Relaxed structures from a DFT study of C on Al's site at the threading screw (c-type) dislocation in AlN (P63mc)

They can include metastable forms and reference structures, such as a clean host or a free molecule. Learned potentials proposed many of the starting structures, and made any amorphous part.

The defect in the dipole's cell (Al335CN336, net moment 1 μB), relaxed in r2SCAN:
672
Lattice="17.0646 -18.8737 2.4891 20.2065 18.8737 -2.4891 0 0 9.9566" pbc="T T T"
N 26.649 11.674 -1.412
N 17.383 11.669 -1.323
N 15.865 14.316 -1.307
N 20.464 11.69 -1.199
N 23.558 11.69 -1.23
N 18.923 14.401 -1.089
Al 14.226 9.898 -1.024
N 22.019 14.399 -1.042
Al 26.673 9.874 -0.868
Al 15.794 7.227 -0.824
Al 17.351 9.882 -0.761
Al 15.804 12.535 -0.816
N 20.474 17.104 -0.787
Al 25.106 7.194 -0.74
Al 23.56 9.887 -0.685
Al 25.124 12.574 -0.67
Al 17.336 4.506 -0.557
Al 18.893 7.191 -0.645
Al 21.999 7.191 -0.617
Al 20.452 9.887 -0.648
Al 18.904 12.582 -0.614
Al 22.013 12.582 -0.567
Al 20.439 4.497 -0.466
Al 23.55 4.497 -0.514
Al 17.353 15.268 -0.496
Al 20.465 15.275 -0.38
Al 18.887 1.808 -0.235
Al 21.99 1.804 -0.227
N 4.918 4.513 -0.112
N 31.214 1.828 -0.015
Al 1.815 0.885 0.092
Al 4.907 0.885 0.09
Al 35.979 0.881 0.144
N 7.982 4.625 0.091
Al 26.63 -0.96 0.232
Al 14.11 -0.925 0.195
Al 7.946 0.93 0.249
N 9.335 2.084 0.174
N 32.819 4.493 0.208
Al 32.802 0.897 0.266
N 9.598 7.221 0.394
Al 15.763 -3.585 0.489
Al 25.075 -3.591 0.496
Al 6.458 3.602 0.477
N 11.157 9.91 0.533
N 11.068 -4.512 0.6
N 11.157 4.516 0.583
N 29.795 -4.485 0.663
Al 11.062 1.504 0.672
N 29.698 4.474 0.7
Al 12.664 -3.535 0.822
Al 29.758 -1.482 0.79
Al 7.981 6.361 0.8
N 12.707 7.216 0.755
Al 26.617 -6.304 0.867
Al 28.104 -3.683 0.877
Al 31.313 3.495 0.907
Al 9.448 3.782 0.879
N 28.185 7.179 0.889
N 14.257 9.909 0.877
N 12.868 1.968 1.034
N 26.635 9.869 1.033
N 7.984 -4.493 1.059
N 26.603 4.497 1.141
N 14.275 4.56 1.094
N 15.812 7.216 1.076
N 17.362 9.899 1.138
N 15.815 12.597 1.08
Al 11.133 -6.295 1.18
N 31.548 -1.973 1.15
N 9.57 -1.739 1.224
Al 11.116 6.316 1.161
N 25.074 7.189 1.157
N 23.541 9.894 1.215
N 25.097 12.591 1.233
Al 9.575 -9.002 1.324
Al 29.739 -6.275 1.263
N 17.336 4.476 1.342
Al 29.78 6.266 1.288
N 18.895 7.183 1.255
N 21.987 7.184 1.284
Al 12.67 9.01 1.312
N 20.45 9.894 1.252
N 18.911 12.604 1.286
N 22.003 12.599 1.333
N 4.911 -4.481 1.351
N 28.09 1.801 1.352
N 20.43 4.474 1.435
N 23.526 4.478 1.387
N 17.364 15.306 1.399
Al 9.57 -3.622 1.512
N 6.44 -1.778 1.53
Al 28.223 8.972 1.474
Al 14.222 11.699 1.475
N 20.462 15.301 1.518
Al 8.021 -6.307 1.555
N 34.436 -1.753 1.647
N 15.758 1.749 1.576
N 25.035 1.775 1.573
Al 12.698 3.688 1.555
Al 14.23 6.351 1.573
Al 15.783 9.012 1.622
Al 31.361 -3.685 1.651
N 3.365 -1.772 1.673
N 18.865 1.769 1.666
N 21.964 1.772 1.674
Al 28.186 3.673 1.655
Al 26.649 6.309 1.654
Al 25.102 8.984 1.725
Al 26.657 11.645 1.671
Al 17.326 6.299 1.813
Al 18.891 8.989 1.804
Al 21.998 8.989 1.84
Al 17.344 11.686 1.757
Al 23.558 11.682 1.849
Al 15.784 14.374 1.774
Al 6.477 -3.612 1.919
Al 15.762 3.608 1.912
Al 20.435 6.293 1.915
Al 23.543 6.295 1.867
Al 20.45 11.685 1.878
N 17.292 -0.932 1.985
N 20.412 -0.925 1.972
N 23.516 -0.929 2.002
N 1.808 0.925 1.993
N 4.91 0.931 1.996
N 35.961 0.929 2.039
Al 25.086 3.609 1.973
Al 18.897 14.381 1.991
Al 22.011 14.377 2.036
Al 3.368 -3.603 2.081
N 14.086 -0.978 2.114
N 26.582 -0.962 2.096
N 7.951 0.942 2.114
Al 18.87 3.601 2.073
Al 21.978 3.601 2.09
Al 7.889 -0.885 2.225
Al 10.672 -0.712 2.206
Al 29.301 0.762 2.189
Al 14.125 0.946 2.184
N 32.752 0.968 2.186
N 18.872 -14.374 2.33
N 18.865 -3.614 2.25
N 21.98 -3.614 2.262
Al 32.801 -0.954 2.273
Al 4.904 -0.911 2.339
Al 17.302 0.909 2.332
Al 26.489 0.869 2.272
Al 20.462 17.068 2.287
N 15.746 -14.377 2.426
N 20.426 -6.296 2.429
N 15.746 -3.623 2.384
N 25.094 -3.625 2.398
Al 1.815 -0.909 2.382
N 29.537 -0.939 2.446
Al 35.978 -0.911 2.387
Al 20.411 0.908 2.363
Al 23.498 0.908 2.354
N 10.977 1.004 2.437
N 6.477 3.626 2.383
N 17.313 -11.692 2.512
N 20.427 -11.676 2.479
N 18.871 -8.992 2.514
N 21.98 -8.974 2.543
N 17.313 -6.305 2.486
N 23.543 -6.299 2.52
N 23.524 -11.636 2.597
N 15.761 -9.011 2.629
N 14.193 -11.69 2.692
N 25.102 -8.98 2.722
N 14.205 -6.348 2.688
N 12.635 -3.687 2.728
N 28.191 -3.659 2.748
Al 15.732 -1.772 2.722
Al 18.857 -1.785 2.656
Al 21.963 -1.785 2.668
Al 3.361 1.784 2.675
N 9.553 3.704 2.738
N 8.026 6.336 2.7
N 26.653 -6.305 2.765
Al 25.053 -1.791 2.77
Al 6.44 1.79 2.773
Al 34.397 1.76 2.787
N 31.282 3.65 2.818
Al 17.322 -15.295 2.876
Al 20.427 -15.292 2.853
N 12.639 -9.005 2.887
Al 20.423 -4.479 2.902
Al 14.213 -15.302 3.041
Al 18.878 -12.597 3.03
N 11.072 -11.695 3.002
Al 17.322 -4.484 2.96
Al 23.528 -4.481 2.983
Al 9.492 1.859 3.042
Al 4.911 4.491 2.963
Al 15.773 -12.603 3.134
Al 21.974 -12.58 3.074
Al 17.332 -9.904 3.141
Al 20.427 -9.885 3.101
Al 18.879 -7.187 3.063
Al 21.975 -7.173 3.086
N 11.084 -6.313 3.081
Al 28.128 -1.828 3.111
N 11.157 6.289 3.062
Al 23.518 -9.858 3.213
N 9.534 -9.002 3.222
Al 15.787 -7.214 3.189
N 29.785 -6.258 3.162
Al 14.239 -4.546 3.173
Al 26.62 -4.496 3.249
Al 7.978 4.533 3.222
N 29.733 6.282 3.189
N 12.708 8.983 3.213
Al 14.227 -9.905 3.324
Al 25.078 -7.18 3.261
Al 12.722 -1.965 3.315
Al 32.888 4.509 3.259
Al 12.668 -12.605 3.381
N 9.428 -3.729 3.382
Al 31.374 1.916 3.387
N 28.192 8.977 3.374
N 14.263 11.682 3.372
Al 26.635 -9.86 3.464
Al 12.678 -7.214 3.477
N 7.96 -6.337 3.456
N 31.343 -3.525 3.547
N 12.664 3.529 3.452
N 28.066 3.729 3.508
N 14.245 6.279 3.467
Al 9.566 7.208 3.465
N 15.805 8.983 3.521
Al 11.122 -9.91 3.627
Al 28.19 -7.166 3.571
N 26.602 6.327 3.553
N 25.08 8.992 3.626
Al 11.125 9.907 3.613
N 26.639 11.662 3.572
Al 11.102 -4.524 3.666
Al 11.072 4.508 3.681
N 17.342 6.272 3.712
N 18.905 8.976 3.703
N 21.996 8.984 3.741
N 17.372 11.677 3.653
N 23.553 11.696 3.749
N 15.842 14.364 3.661
Al 9.569 -7.219 3.84
Al 29.724 -4.468 3.751
N 6.436 -3.579 3.829
N 10.965 -1.371 3.8
N 29.594 1.365 3.805
N 15.778 3.565 3.803
Al 29.757 4.497 3.779
N 20.438 6.274 3.814
N 23.528 6.28 3.769
Al 12.66 7.202 3.845
N 20.46 11.691 3.78
N 25.058 3.584 3.879
N 18.921 14.398 3.892
N 22.02 14.402 3.937
N 3.349 -3.574 3.981
N 18.875 3.574 3.971
N 21.97 3.575 3.989
Al 28.218 7.191 3.962
Al 14.223 9.894 3.956
N 7.911 -0.867 4.072
N 14.114 0.865 4.098
N 26.532 0.881 4.122
Al 14.19 4.493 4.147
Al 26.664 9.869 4.115
Al 15.794 12.566 4.144
Al 7.973 -4.6 4.175
Al 9.29 -2.059 4.204
N 4.892 -0.876 4.238
N 32.849 -0.847 4.175
N 17.296 0.875 4.224
Al 15.77 7.197 4.153
Al 25.084 7.216 4.243
Al 17.339 9.882 4.213
N 20.486 17.105 4.187
N 1.809 -0.878 4.28
N 35.981 -0.873 4.278
N 20.41 0.88 4.261
N 23.497 0.881 4.252
Al 12.445 1.767 4.253
Al 27.95 2.035 4.294
Al 26.596 4.589 4.26
Al 18.879 7.189 4.331
Al 20.444 9.888 4.33
Al 23.551 9.895 4.295
Al 25.122 12.578 4.309
Al 4.908 -4.506 4.43
Al 17.304 4.496 4.418
Al 21.986 7.195 4.362
Al 18.9 12.581 4.364
Al 22.01 12.585 4.412
Al 31.326 -1.852 4.525
Al 20.421 4.499 4.512
Al 23.524 4.506 4.465
Al 17.352 15.275 4.474
N 15.797 -1.829 4.617
N 18.88 -1.813 4.555
N 21.984 -1.811 4.567
N 3.39 1.812 4.575
Al 15.696 1.804 4.595
Al 20.466 15.276 4.595
Al 6.441 -1.809 4.668
N 25.098 -1.808 4.666
Al 34.401 -1.804 4.689
N 6.525 1.814 4.674
Al 18.847 1.808 4.736
Al 25.042 1.816 4.694
N 34.457 1.823 4.682
N 17.316 -15.262 4.776
N 20.431 -15.259 4.754
N 20.437 -4.499 4.803
Al 3.359 -1.809 4.758
Al 21.957 1.81 4.757
N 14.193 -15.262 4.937
N 18.879 -12.578 4.93
N 17.326 -4.512 4.859
N 23.56 -4.497 4.884
N 28.221 -1.854 4.938
N 9.705 1.864 4.899
N 4.943 4.505 4.867
N 15.76 -12.582 5.034
N 21.99 -12.564 4.976
N 17.328 -9.901 5.041
N 20.437 -9.881 5.002
N 18.882 -7.197 4.964
N 21.996 -7.182 4.988
Al 20.428 -0.885 5.05
N 23.547 -9.864 5.113
N 15.785 -7.237 5.089
N 14.264 -4.624 5.068
N 26.686 -4.511 5.142
N 12.911 -2.084 5.149
Al 17.337 -0.884 5.057
Al 23.531 -0.884 5.08
Al 1.832 0.886 5.07
Al 4.944 0.883 5.079
Al 36.01 0.884 5.109
N 8.06 4.525 5.113
Al 17.32 -17.092 5.183
N 14.207 -9.893 5.224
N 25.116 -7.189 5.16
Al 14.3 -0.929 5.221
Al 26.686 -0.913 5.183
Al 8.136 0.926 5.179
N 31.518 1.976 5.232
N 32.883 4.567 5.159
N 12.647 -12.561 5.276
Al 18.883 -3.582 5.33
Al 21.988 -3.579 5.34
Al 32.979 0.902 5.304
Al 18.877 -14.395 5.408
N 26.671 -9.875 5.363
N 12.648 -7.219 5.379
Al 15.787 -3.601 5.45
N 9.611 7.21 5.363
Al 15.771 -14.403 5.503
N 11.09 -9.904 5.527
N 28.239 -7.187 5.47
Al 20.433 -6.277 5.507
Al 25.101 -3.573 5.483
Al 6.482 3.586 5.471
N 11.158 9.905 5.513
Al 17.332 -11.702 5.59
Al 20.428 -11.685 5.557
Al 18.882 -8.988 5.591
Al 21.978 -8.97 5.624
Al 17.337 -6.292 5.56
Al 23.539 -6.272 5.6
N 11.089 -4.515 5.565
N 29.819 -4.49 5.64
Al 29.848 1.171 5.63
N 11.177 4.511 5.575
Al 23.516 -11.66 5.685
Al 15.793 -9.014 5.709
N 9.539 -7.213 5.741
Al 11.185 -1.502 5.651
N 29.732 4.496 5.668
N 12.703 7.203 5.741
Al 14.231 -11.692 5.766
Al 25.085 -8.971 5.802
Al 14.266 -6.358 5.781
Al 26.645 -6.273 5.843
Al 28.214 -3.515 5.809
Al 9.581 3.537 5.8
Al 8.021 6.306 5.771
Al 12.798 -3.78 5.857
Al 31.409 3.687 5.928
N 28.189 7.192 5.863
N 14.258 9.896 5.855
Al 12.678 -9.009 5.965
N 9.379 -1.968 6.016
N 14.262 4.491 6.03
N 15.805 7.195 6.049
N 26.647 9.89 6.015
N 15.839 12.556 6.044
Al 11.124 -11.696 6.085
Al 11.131 -6.313 6.146
N 7.971 -4.559 6.079
N 28.122 1.862 6.13
N 25.082 7.197 6.143
N 17.366 9.88 6.112
Al 29.741 -6.259 6.244
N 12.676 1.739 6.196
N 26.626 4.515 6.161
Al 11.113 6.296 6.152
N 18.898 7.179 6.232
N 20.454 9.891 6.231
N 23.546 9.898 6.195
N 25.11 12.602 6.208
Al 9.575 -9.004 6.3
N 4.909 -4.474 6.33
N 31.44 -1.792 6.341
N 17.336 4.479 6.321
Al 29.78 6.283 6.261
N 21.991 7.184 6.264
Al 12.671 9 6.291
N 18.919 12.594 6.265
N 22.012 12.6 6.311
N 20.437 4.474 6.413
N 23.535 4.475 6.365
Al 14.23 11.686 6.443
N 17.386 15.298 6.386
Al 9.548 -3.686 6.538
N 15.807 1.777 6.5
Al 12.675 3.622 6.484
Al 14.224 6.306 6.526
Al 28.229 8.984 6.452
N 20.48 15.299 6.495
Al 8.015 -6.348 6.558
Al 31.328 -3.59 6.611
N 34.473 -1.765 6.582
N 6.489 -1.749 6.564
N 18.884 1.772 6.637
N 25.101 1.764 6.591
Al 28.22 3.624 6.596
Al 26.662 6.32 6.644
Al 15.782 8.996 6.595
Al 26.681 11.679 6.649
N 3.381 -1.768 6.658
N 21.986 1.772 6.657
Al 25.111 8.995 6.706
Al 17.358 11.661 6.733
Al 15.839 14.296 6.75
Al 17.328 6.299 6.791
Al 23.55 6.295 6.845
Al 18.896 8.982 6.781
Al 22.004 8.989 6.818
Al 23.57 11.687 6.826
Al 6.482 -3.607 6.899
Al 15.769 3.612 6.889
Al 25.103 3.608 6.95
Al 20.44 6.292 6.893
Al 20.46 11.682 6.857
N 17.336 -0.931 6.963
N 20.434 -0.924 6.951
N 23.539 -0.926 6.978
N 1.837 0.926 6.971
N 4.955 0.933 6.974
N 36.011 0.933 7.012
Al 18.878 3.603 7.048
Al 18.919 14.371 6.967
Al 22.028 14.376 7.013
N 17.343 -17.059 7.08
Al 3.372 -3.599 7.063
N 14.296 -0.942 7.086
N 26.665 -0.927 7.085
N 8.16 0.979 7.099
Al 21.988 3.601 7.07
N 18.88 -3.614 7.231
N 21.993 -3.612 7.24
Al 8.121 -0.945 7.169
Al 32.913 -0.92 7.235
Al 11.568 0.719 7.178
Al 14.354 0.886 7.195
Al 26.716 0.947 7.195
N 32.978 0.935 7.164
N 18.885 -14.375 7.309
Al 4.943 -0.908 7.321
Al 17.341 0.911 7.305
Al 20.433 0.909 7.34
Al 23.544 0.909 7.327
Al 20.505 17.065 7.268
N 15.766 -14.372 7.404
N 20.434 -6.298 7.408
N 15.77 -3.625 7.356
N 25.114 -3.606 7.38
N 11.273 -0.999 7.411
Al 1.831 -0.908 7.36
Al 35.999 -0.909 7.358
N 30.114 0.668 7.362
N 6.499 3.623 7.367
N 17.323 -11.689 7.49
N 20.438 -11.681 7.459
N 18.878 -8.994 7.492
N 21.991 -8.981 7.523
N 17.323 -6.308 7.462
N 23.553 -6.294 7.5
N 23.55 -11.665 7.582
N 15.769 -9.003 7.61
Al 18.883 -1.784 7.639
Al 21.984 -1.782 7.645
Al 3.388 1.785 7.65
N 14.212 -11.667 7.667
N 25.11 -8.98 7.7
N 14.221 -6.334 7.682
N 26.672 -6.293 7.737
N 12.693 -3.703 7.715
N 28.257 -3.594 7.711
Al 15.805 -1.789 7.744
Al 25.09 -1.764 7.724
Al 6.513 1.773 7.708
N 9.61 3.687 7.706
N 8.04 6.347 7.663
Al 20.442 -15.292 7.831
Al 34.48 1.77 7.811
N 31.311 3.626 7.791
Al 17.336 -15.295 7.855
N 12.644 -8.995 7.865
Al 17.336 -4.49 7.935
Al 20.434 -4.481 7.88
Al 4.923 4.485 7.945
Al 14.235 -15.293 8.011
Al 18.886 -12.597 8.009
N 11.085 -11.68 7.988
Al 18.886 -7.189 8.042
N 11.09 -6.287 8.047
Al 23.543 -4.473 7.958
Al 12.754 -1.856 8.017
Al 28.152 -1.781 8.027
C 29.774 -0.381 8.014
Al 15.783 -12.597 8.11
Al 21.986 -12.588 8.056
Al 17.338 -9.901 8.12
Al 20.434 -9.888 8.08
Al 21.985 -7.176 8.064
N 29.785 -6.266 8.149
Al 31.456 1.783 8.083
N 11.161 6.311 8.053
Al 23.532 -9.873 8.189
N 9.539 -8.983 8.201
Al 15.798 -7.21 8.177
Al 25.09 -7.175 8.232
Al 14.268 -4.531 8.2
Al 26.656 -4.472 8.181
Al 8.006 4.547 8.151
N 29.735 6.249 8.165
N 12.71 8.997 8.19
Al 14.235 -9.89 8.305
Al 9.521 1.966 8.296
Al 32.899 4.482 8.27
N 14.266 11.684 8.344
Al 12.697 -12.565 8.366
Al 26.638 -9.872 8.44
N 9.581 -3.527 8.436
N 12.817 3.728 8.354
N 14.285 6.335 8.427
Al 9.567 7.213 8.448
N 28.197 8.966 8.352
Al 12.682 -7.203 8.45
Al 28.192 -7.17 8.55
N 8.001 -6.279 8.453
N 31.421 -3.654 8.498
N 28.184 3.522 8.514
N 26.639 6.278 8.539
N 15.817 9 8.496
Al 11.125 -9.896 8.607
Al 11.143 4.523 8.64
N 25.094 8.979 8.603
Al 11.123 9.906 8.59
Al 11.174 -4.505 8.663
Al 29.76 -4.476 8.72
N 17.356 6.281 8.694
N 23.542 6.271 8.744
N 18.914 8.975 8.682
N 22.003 8.98 8.718
Al 9.586 -7.199 8.831
N 6.468 -3.564 8.79
N 11.279 1.372 8.777
N 15.81 3.578 8.799
N 25.087 3.564 8.846
Al 29.811 4.461 8.761
N 20.45 6.272 8.793
Al 12.676 7.218 8.811
N 18.897 3.574 8.948
Al 28.233 7.177 8.948
N 3.37 -3.574 8.962
N 14.334 0.867 9.043
N 21.991 3.572 8.969
Al 8.055 -4.492 9.133
N 8.132 -0.865 9.084
N 30.28 -0.812 9.118
N 33.072 -0.84 9.122
N 26.688 0.861 9.122
Al 14.272 4.6 9.146
Al 9.8 -1.766 9.24
N 4.952 -0.874 9.214
N 17.355 0.876 9.205
N 20.439 0.878 9.238
N 23.541 0.87 9.222
Al 12.954 2.059 9.178
Al 26.655 4.514 9.211
Al 31.717 -2.003 9.302
N 1.844 -0.878 9.258
N 36.046 -0.87 9.258
Al 4.94 -4.495 9.405
N 18.858 -1.812 9.539
N 21.977 -1.812 9.545
N 3.363 1.815 9.549
Al 28.12 1.918 9.475
Al 6.55 -1.803 9.582
N 15.721 -1.813 9.646
N 25.084 -1.821 9.622
N 6.448 1.83 9.604
Al 15.805 1.809 9.637
Al 25.103 1.799 9.631
N 20.445 -15.258 9.731
Al 3.401 -1.807 9.728
Al 34.511 -1.805 9.705
N 34.395 1.811 9.714
N 17.329 -15.259 9.756
N 17.302 -4.504 9.838
N 20.424 -4.498 9.781
N 14.214 -15.263 9.915
N 18.881 -12.575 9.909
N 18.872 -7.193 9.943
N 23.542 -4.502 9.858
N 28.13 -1.988 9.945
N 12.54 -1.864 9.874
N 15.763 -12.576 10.01
N 21.994 -12.569 9.956
N 17.321 -9.891 10.02
N 20.434 -9.881 9.98
N 21.987 -7.184 9.964
Al 17.303 -0.883 10.046
Al 20.419 -0.887 10.028
N 23.543 -9.867 10.087
N 15.76 -7.208 10.074
N 25.1 -7.201 10.132
N 26.637 -4.559 10.083
N 14.185 -4.525 10.091
Al 23.526 -0.889 10.057
Al 17.349 -17.091 10.164
N 14.202 -9.892 10.205
N 12.652 -12.581 10.267
N 26.668 -9.873 10.342
N 12.634 -7.211 10.349
Al 18.868 -3.581 10.307
Al 21.975 -3.581 10.318
Al 18.886 -14.393 10.386
Al 15.781 -14.395 10.48
Al 20.43 -11.686 10.535
N 11.088 -9.908 10.506
N 28.228 -7.187 10.452
Al 17.325 -6.285 10.542
Al 20.426 -6.276 10.485
Al 17.331 -11.696 10.568
Al 18.878 -8.985 10.569
Al 21.975 -8.972 10.6
Al 23.529 -6.278 10.576
Al 23.521 -11.661 10.654
Al 15.781 -8.998 10.688
N 9.543 -7.206 10.728
Al 14.232 -11.694 10.75
Al 25.077 -8.979 10.777
Al 14.225 -6.305 10.753
Al 12.674 -9.001 10.943
Al 11.123 -11.705 11.06
N 17.319 -17.06 12.065
